Calculated properties

Q: What does r2SCAN give for an O atom (bonded to 2 In, 1 Ga and 1 Zn; 3.40 Å from the defect) at an O vacancy holding one H (charge -1; as H on metal; the missing O was bonded to 2 Ga and 1 Zn; nearest metals Ga at 1.9 Å, Zn at 2.5 Å, Ga at 2.9 Å, Ga at 3.1 Å and In at 3.6 Å) in amorphous InGaZnO4 (remark: not checked against measurements; a learned potential made the glass; metals trap two of the electrons, and in HSE06 such forms are almost never as stable as charge +1; includes a lasting rearrangement of the glass; without the cell's charged background, about 0.2 eV higher per unit of positive charge; with the core hole its sign may differ)?
A: The initial-state O 1s binding energy relative to the average for oxygen in the defect-free film is -0.02 eV and the initial-state chemical shift of the O 1s XPS binding energy from the same atom's defect-free value is -0.25 eV.